{"formula": "ordered Cd0.4Zn0.6Te0.3S0.1Se0.6", "sg": "Pm", "xc": "r2SCAN", "mixing enthalpy with respect to R3m Cd2Zn3S2Se3 and R3m Cd2Zn3Te2Se3 [meV atom⁻¹]": 13.91}
{"formula": "Cd2Zn3TeSSe3", "sg": "Pm", "xc": "N12", "mixing enthalpy with respect to R3m Cd2Zn3S2Se3 and R3m Cd2Zn3Te2Se3 [meV atom⁻¹]": 3.409}